Calculated properties

TiFe in Pm-3m, vacancy: Fe by r²SCAN, with the LDA for the positron => bulk positron lifetime 107 ps, positron fraction within 2 Å of the iron vacancy V_Fe 80 %
AlFe5Mn2 in I4/mmm, vacancy: Fe1 by r²SCAN, with the LDA for the positron => bulk positron lifetime 109 ps